Computed values

Compound; Symmetry; Case; Theory; Median mean free path of heat carriers [nm]; Median v_g (heat carriers) [km/s]; Median relaxation time τ of the heat carriers [ps]
trigonal Cl2Gd2Ge; P-3m1; absolute temperature 300 K; r²SCAN+rVV10; 36; 2.0; 17
orthorhombic CuGeNO; Pmc21; absolute temperature 600 K; DFT-r2SCAN; 34; 2.9; 10